Q: What does DFT (PBEsol) give for FeAlGe (space group P42/mmc)?
A: The stiffness matrix element C33 is 351.7 GPa, the stiffness matrix element C44 is 74.52 GPa and the Poisson's ratio from the Hill-averaged bulk and shear moduli is 0.258.